First-principles data

| Formula | Space group | Functional | Result |
|---|---|---|---|
| radium yttrium uranium oxide Ra2YUO6 | No. 87 | r2SCAN+U | energy above hull 0.0 meV/atom; density 8.51 g/cm³ |
| Ta-Pd-Ga compound TaPdGa | No. 107 | HSE06 hybrid DFT | calculated band gap 0.00 eV |
| lithium silver neptunium chloride LiAg2NpCl8 | No. 10 | r2SCAN+rVV10 | site moments (Ag) -0.21 μB; site moments (Np) 2.83 μB |
| Na4SnSi2Se6 | No. 5 | r2SCAN shifted to the HSE06 gap | calculated onset above band gap 0.23 eV; onset of direct absorption at 10 per μm 2.89 eV; direct absorption at 589 nm 0.00 per μm; efficiency of an ideal solar cell 0.5 μm thick by direct absorption 10.5 % |
| Sc-Mn-Ga compound ScMn5Ga7 | No. 44 | r2SCAN meta-GGA | calculated band gap 0.00 eV |
| barium zinc tin arsenide Ba2Zn2SnAs4 | No. 12 | r2SCAN+rVV10 | volume 25.4 Å³/atom |
| Ca-Pd-Cd compound CaPdCd | No. 62 | r2SCAN meta-GGA | resistivity times mean free path along worst axis 17.1 ×10⁻¹⁶ Ω m² |
| Ta-W compound Ta5W3 | No. 123 | r2SCAN meta-GGA | plasma frequency 6.87 eV; rms Fermi velocity 6.05 ×10⁵ m/s; resistivity times mean free path 6.72 ×10⁻¹⁶ Ω m²; lowest plasma frequency 5.50 eV; highest plasma frequency 7.46 eV; resistivity times mean free path along best axis 5.55 ×10⁻¹⁶ Ω m² |
| La2MgZnSe5 | Cmc21 | r2SCAN meta-GGA | band centre from the valence band top (filled shells, Se 4p) -2.23 eV |
| Bi2CmO4Cl | No. 123 | r2SCAN meta-GGA | distance to the next valence band of its spin 0.68 eV |
| La-Zn-Ga compound La3Zn2Ga4 | No. 12 | r2SCAN meta-GGA | states at the Fermi level per eV per atom of its element (La 5d) 0.96; states at the Fermi level per eV per atom of its element (La 4f) 0.071; states at the Fermi level per eV per atom of its element (Zn 3d) 0.015; states at the Fermi level per eV per atom of its element (Ga 4s) 0.010; states at the Fermi level per eV per atom of its element (Ga 4p) 0.46 |
| Ru2SeS3 | P21 | HSE06 hybrid DFT | calculated band gap 1.50 eV |
| Ba-Ca-Au compound BaCa4Au4 | No. 86 | r2SCAN meta-GGA | states at Fermi level with spin-orbit coupling 0.69 per eV per atom |
| MnAu7 | I4/mmm | HSE06 hybrid DFT | calculated band gap 0.00 eV |
| Mg3Ag2Au | P-3m1 | r2SCAN meta-GGA | resistivity times mean free path along worst axis 11.4 ×10⁻¹⁶ Ω m² |
| La-Pd-Zn compound La6Pd13Zn4 | No. 229 | r2SCAN meta-GGA | field gradient Vzz (La) 8.77 ×10²¹ V/m²; field gradient's asymmetry (La) 0.00; quadrupole coupling size (La) 43.7 MHz; highest NQR line (La) 9.36 MHz; field gradient Vzz (Zn) 8.33 ×10²¹ V/m²; field gradient's asymmetry (Zn) 0.00 |
| trisilver arsenide | No. 139 | r2SCAN meta-GGA | colour CIELAB (L*) 79; colour CIELAB (a*) -2; colour CIELAB (b*) -3; colour CIELAB (C*) 4 |
| rubidium barium fluoride RbBaF6 | No. 200 | r2SCAN meta-GGA | largest spin moment within a sphere 0.48 μB |
| Hf-Cu compound HfCu2 | No. 139 | r2SCAN meta-GGA | formation energy -0.12 eV/atom |
| yttrium iridium copper germanide YIrCuGe2 | No. 119 | r2SCAN meta-GGA | nearest neighbours (Cu–Ge) 2.44 Å; nearest neighbours (Ir–Ge) 2.44 Å; nearest neighbours (Y–Ge) 3.16 Å |
| Y-Ni-Pt-In compound Y2Ni3PtIn2 | No. 156 | r2SCAN meta-GGA | width of hyperbolic range 0.00 eV; mean interband ε2 from 800 to 2500 nm 33 |
| zinc aluminum chromium selenide Zn3Al2Cr12Se24 | No. 119 | r2SCAN meta-GGA | volume 21.3 Å³/atom |
| YRh6Si4 | P-6m2 | r2SCAN meta-GGA | nearest neighbours (Rh–Si) 2.41 Å; nearest neighbours (Y–Rh) 3.05 Å |
| RbLiMgPo2 | No. 119 | r2SCAN+rVV10 shifted to the HSE06 gap | refractive index at 589 nm (across c) 2.65; refractive index at 589 nm (along c) 2.79 |
| Ba-Ag-Zn-Ga compound Ba2AgZn4Ga3 | No. 115 | r2SCAN meta-GGA | formation energy -0.33 eV/atom |
| Mg5Hg3 | P63/mcm | r2SCAN meta-GGA | width of hyperbolic range 0.00 eV; mean interband ε2 from 800 to 2500 nm 74 |
| Mg-Ir-Sn compound MgIrSn4 | No. 140 | r2SCAN meta-GGA | elastic constant (C11) 142 GPa; elastic constant (C12) 36.2 GPa; elastic constant (C13) 48.9 GPa; elastic constant (C33) 109 GPa; elastic constant (C44) 3.0 GPa; elastic constant (C66) 48.1 GPa |
| CrCm2O6 | C2/c | r2SCAN meta-GGA | energy above hull 0.0 meV/atom; cohesive energy 6.01 eV/atom; density 9.01 g/cm³; net moment 0.00 μB per formula unit; formation energy with spin-orbit coupling -2.869 eV/atom |
| Ba-Ga-Al compound BaGa2Al4 | No. 65 | r2SCAN meta-GGA | wavelength (dip in reflectance) 630 nm; reflectance (dip in reflectance) 66 % |
| Y-Fe-Ir-Ga compound Y2FeIrGa4 | No. 38 | r2SCAN meta-GGA | largest spin moment within a sphere 2.66 μB |
| Pd-Al compound Pd5Al3 | No. 55 | r2SCAN meta-GGA | states at the Fermi level 0.35 per eV per atom |
| yttrium silver titanium sulfide Y3Ag3TiS8 | No. 166 | r2SCAN meta-GGA | volume 22.2 Å³/atom |